Computed values

bare Cu(111) vs. a-SiO₂ (4.1 OH/nm²), initial uptake of MoCl5 after the inhibitor acetic acid (100 Pa; a full layer wherever it stays), precursor partial pressure 10 Pa
functional: transition-state theory on r2SCAN+rVV10 (no better than guessing on published processes)
remark: this method missed its lab check on sticking probabilities; first steps on ideal surfaces, not a film's selectivity; one patch of a glass that a learned potential made; the limits are for a further step that takes 1 s or no time; the slab has a lower form; this approach missed its lab check on selectivity; uptake on Cu(111) is rough
lower bound on the uptake rate on Cu(111) relative to that on SiO₂ at 250 °C, as log10: 6.2
log10(uptake rate on Cu(111) / uptake rate on SiO₂) at 250 °C, upper limit: 13.8